CH2C* → CHC* + H* step on the Si-terminated IrSi(011) slab (axes b < a < c) / r2SCAN+rVV10//rev-vdW-DF2 (remark: not checked against measurements) / reaction energy with each species adsorbed separately 0.00 eV
amorphous InGaZnO4 of low density (5.53 g/cm³), O atom (bonded to 1 In, 1 Ga and 2 Zn; 3.81 Å from the defect) at interstitial H (charge -1; as a hydroxyl; nearest metals Zn at 2.4 Å, Zn at 2.5 Å, Zn at 2.7 Å, In at 3.2 Å and Ga at 3.3 Å) / HSE06 on r2SCAN geometries (remark: such values missed their lab check; a learned potential made the glass; it may ionize in a larger cell; metals trap two of the electrons, and in HSE06 such forms are almost never as stable as charge +1; includes a lasting rearrangement of the glass) / C_Q (e²qQ/h) of ¹⁷O -2.64 MHz
5-cation-layer free-standing (111) slab of cubic P-43m HfO2, 2 O replaced by NH on each surface per 44 Å² cell / LDA on r2SCAN+rVV10 geometries (remark: not checked against measurements; the film left that phase as it relaxed, and what it became depends on the search; the bare film was held to its symmetry) / ΔE per O → NH substitution vs. the bare slab (NH3 in, H2O out, negative if favorable) 0.866 eV
S + Ag system (two neutral atoms in free space), different orbitals for different spins, lowest state found / scalar-relativistic r2SCAN / ⟨S²⟩ value at R = 1.2 Å 0.76 / ⟨S²⟩ value at R = 1.3 Å 0.76 / ⟨S²⟩ value at R = 1.4 Å 0.76 / ⟨S²⟩ value at R = 1.5 Å 0.76 / ⟨S²⟩ value at R = 1.6 Å 0.76 / ⟨S²⟩ value at R = 1.8 Å 0.76
polar orthorhombic (Pca21) Hf0.5Zr0.5O2 with Ca on 3.12% of the cation sites and compensating vacancies on 1.56% of the O sites, (001) film at 0% biaxial strain, one quasi-random Zr16Hf15CaO63 cell, uniform polarization reversal through the tetragonal structure / r2SCAN+rVV10 / average displacement of the anions with respect to the cations 0.531 Å / effective charge of an anion over its travel -1.97 e
C2 adsorbed on CO-precovered Ru(0001) with 7.9 CO per nm², surface cell area 1.02 nm² / rev-vdW-DF2 / net adsorbate charge (Bader partitioning of the electron density) -0.84 e / ΔWF on adsorption 0.31 eV / highest harmonic wavenumber of the adsorbate 1296 cm⁻¹
gas-phase ion-pair formation e⁻ + GaCl2(OtBu) → GaCl2⁻ + OtBu⁺ (rearranged) + e⁻ / PBE0-D3(BJ)//ωB97X-D3(BJ) (remark: not checked against measurements) / thermodynamic threshold (T = 0 K) 6.48 eV
low quartz (silicon dioxide), As_Si-N_O complex, charge 0, atom: O with 1 Si at 1.64 Å and 1 As at 1.72 Å, 1.7 Å from the defect / r2SCAN ΔSCF (remark: such values missed their lab check) / EB(O 1s) − EB(O 1s, perfect crystal) 0.21 eV / O 1s BE shift due to initial-state effects, relative to the perfect lattice 0.81 eV / ΔEB(O 1s) due to final-state effects (vs. the pristine host) -0.60 eV